{"formula": "hydroxylated (-111) face of monoclinic-phase HfO₂ bearing 2.3 terminal and 2.3 bridging OH groups per square nanometer", "case": "surface Hf atom (bonded to 6 O, and to N of the adsorbate; 1.5 Å below the adsorbate-free surface's top heavy atom) beside intact adsorbed trimethyl(pyrrolidino)silane, coverage 0.76 × 10¹⁴ cm⁻²", "xc": "HSE06 ΔSCF on r²SCAN+rVV10 geometries", "remark": "its lab check passed, but had no case like this; its calibration, in a metal, may not carry over; less sure for a transition metal in a compound", "core-level Hf 4f7/2 binding energy (from the vacuum level of the adsorbate-free surface, calibrated to one measured line) [eV]": 21.55}